low-density non-crystalline InGaZnO₄ (mass density 5.53 g/cm³), O atom (bonded to 1 In, 1 Ga and 2 Zn at 1.90 to 2.12 Å), quenched sample no. 7, free of defects | LAK on r2SCAN geometries (remark: such values missed their lab check; a learned potential made the glass) | electric quadrupole coupling constant C_Q of the O-17 nucleus: -1.49 MHz
amorphous In-Ga-Zn oxide (In:Ga:Zn = 1:3:6), O atom (bonded to 1 Ga and 3 Zn; 2.62 Å from the defect) at interstitial H (charge -1; as H on metal; nearest metals Zn at 1.6 Å, Ga at 2.4 Å, Zn at 2.8 Å, Zn at 2.9 Å and Zn at 3.0 Å) | HSE06 on r2SCAN geometries (remark: such values missed their lab check; a learned potential made the glass; usually not the lowest form at this charge; the sign means little, as η is near 1) | electric quadrupole coupling constant C_Q of the O-17 nucleus: -3.25 MHz
amorphous Ga-Zn oxide (Ga:Zn = 1:1), O atom (bonded to 3 Zn; 3.22 Å from the defect) at an O vacancy holding one H (charge +1; as H on metal; the missing O was bonded to 2 Ga and 2 Zn; nearest metals Ga at 1.8 Å, Zn at 2.0 Å, Ga at 2.5 Å, Zn at 2.7 Å and Zn at 2.9 Å) | LAK on r2SCAN geometries (remark: such values missed their lab check; a learned potential made the glass) | electric quadrupole coupling constant C_Q of the O-17 nucleus: 3.87 MHz
amorphous In-Ga-Zn oxide (In:Ga:Zn = 1:1:2), O atom (bonded to 1 In, 1 Ga and 2 Zn; 2.97 Å from the defect) at an O vacancy holding one H (charge +1; as H on metal; the missing O was bonded to 2 In and 2 Zn; nearest metals Zn at 1.8 Å, In at 2.1 Å, In at 2.3 Å, Zn at 2.5 Å and In at 3.1 Å) | HSE06 on r2SCAN geometries (remark: such values missed their lab check; a learned potential made the glass) | electric quadrupole coupling constant C_Q of the O-17 nucleus: -3.38 MHz